With PBEsol+DMFT, we obtain for the Sc(Hf) defect in TiZr₃Hf₂N₆ in C2/m (1/6 substitution) a long-time d-shell moment in the paramagnet (maximum over sites) of 0.125 Bohr magnetons and a largest instantaneous d-shell moment m_inst of 1.425 Bohr magnetons. With PBEsol+DMFT, we obtain for the Pt(Co) defect (site 5 of 7) in Cu₄NiCo₇ in P3m1 (14.3% Pt substitution) a long-time d-shell moment in the paramagnet (maximum over sites) of 1.143 Bohr magnetons and a largest instantaneous d-shell moment m_inst of 1.722 Bohr magnetons. Calculations on Fe₃Mn₂Ge₃ in R3̄m with PBEsol+DMFT yield a long-time d-shell moment in the paramagnet (maximum over sites) of 2.748 Bohr magnetons and a largest instantaneous d-shell moment m_inst of 3.070 Bohr magnetons. With PBEsol+DMFT, we obtain for Al₅Ti in Cmmm a long-time d-shell moment in the paramagnet (maximum over sites) of 0.192 Bohr magnetons, a largest instantaneous d-shell moment m_inst of 1.675 Bohr magnetons and a quasiparticle mass enhancement 1/Z of 1.087. Calculations on the Vac(Cl)⁰ defect in MnPbAg₂Cl₆ in R3̄ (30-atom supercell) with PBEsol+DMFT yield a long-time d-shell moment in the paramagnet (maximum over sites) of 4.870 Bohr magnetons and a largest instantaneous d-shell moment m_inst of 4.883 Bohr magnetons. Calculations on F substituting for O (site 2 of 2) in Mg5VO6 in C2/m (1 in 18) with PBEsol+DMFT yield a long-time d-shell moment in the paramagnet (maximum over sites) of 3.767 Bohr magnetons and a largest instantaneous d-shell moment m_inst of 3.820 Bohr magnetons. Calculations on Zn₁₂RuFe₃ in Amm2 with PBEsol+DMFT (remark: not the ground state) yield a long-time d-shell moment in the paramagnet (maximum over sites) of 1.719 Bohr magnetons and a largest instantaneous d-shell moment m_inst of 2.086 Bohr magnetons. With PBEsol+DMFT, we obtain for the Cr(W) defect in MnWTa₂ in Fm3̄m (25% Cr substitution) a long-time d-shell moment in the paramagnet (maximum over sites) of 0.416 Bohr magnetons and a largest instantaneous d-shell moment m_inst of 2.045 Bohr magnetons. With PBEsol+DMFT, we obtain for the Vac(Ni)⁰ defect (6-fold site) in Ni₉W₄ in R3̄m (52-atom supercell) a long-time d-shell moment in the paramagnet (maximum over sites) of 0.160 Bohr magnetons and a largest instantaneous d-shell moment m_inst of 1.060 Bohr magnetons. Calculations on Nb₂C in Pnnm with PBEsol+DMFT yield a long-time d-shell moment in the paramagnet (maximum over sites) of 0.000 Bohr magnetons, a largest instantaneous d-shell moment m_inst of 1.687 Bohr magnetons and a quasiparticle mass enhancement 1/Z of 1.077. With PBEsol+DMFT, we obtain for the W(Cr) defect in Fe₂CrV in F4̄3m (1/8 substitution) a long-time d-shell moment in the paramagnet (maximum over sites) of 1.395 Bohr magnetons and a largest instantaneous d-shell moment m_inst of 2.159 Bohr magnetons. Calculations on the Vac(S)⁰ defect in MnZr₆S₂ in P31m (27-atom supercell) with PBEsol+DMFT yield a long-time d-shell moment in the paramagnet (maximum over sites) of 0.419 Bohr magnetons and a largest instantaneous d-shell moment m_inst of 2.013 Bohr magnetons.